First-principles data

Formula & Case & Theory & Result \\
\hline
aqueous [WO2(C4H4O6)(OH)]⁻ & distorted octahedral, singlet, ligand bound by 1 alcohol O and 2 carboxyl O, protonated at alcohol O and carboxyl O; ligand, in any protonation state: L-tartrate & ωB97M-V/SMD//B3LYP-D4 with no outer waters & intrinsic atomic orbital charge on W 2.04 e; intrinsic atomic orbital charge on the L-tartrate ligand -1.12 e; intrinsic atomic orbital charge on the hydroxide ligand -0.42 e; mean intrinsic atomic orbital charge per oxo ligand -0.75 e; intrinsic atomic orbital charge on the most positive H 0.436 e \\
[WO(O₂)₃]²⁻ in aqueous solution & roughly pentagonal bipyramidal, singlet, ligand bound by 6 O; ligand, in any protonation state: peroxide & ωB97M-V/SMD//B3LYP-D4 with no outer waters & intrinsic atomic orbital charge on W 2.05 e; mean intrinsic atomic orbital charge per O2 ligand -1.09 e; intrinsic atomic orbital charge on the oxo ligand -0.78 e \\
[WO(HO₂)(H₂O₂)(O₂)(OH)] dissolved in water & roughly pentagonal bipyramidal, singlet, ligand bound by 3 O and 2 OH, protonated at O and coordinated O ×2; ligand, in any protonation state: peroxide & ωB97M-V/SMD//B3LYP-D4 with no outer waters & intrinsic atomic orbital charge on W 2.09 e; intrinsic atomic orbital charge on the H2O2 ligand 0.15 e; intrinsic atomic orbital charge on the HO2 ligand -0.36 e; intrinsic atomic orbital charge on the O2 ligand -0.88 e; intrinsic atomic orbital charge on the oxo ligand -0.60 e; intrinsic atomic orbital charge on the hydroxide ligand -0.39 e \\
[WO₃F(OH)]²⁻ in aqueous solution & distorted trigonal bipyramidal, singlet & ωB97M-V/SMD//B3LYP-D4 with no outer waters & intrinsic atomic orbital charge on W 2.05 e; intrinsic atomic orbital charge on the F ligand -0.73 e; mean intrinsic atomic orbital charge per oxo ligand -0.92 e; intrinsic atomic orbital charge on the hydroxide ligand -0.55 e; intrinsic atomic orbital charge on the most positive H 0.384 e \\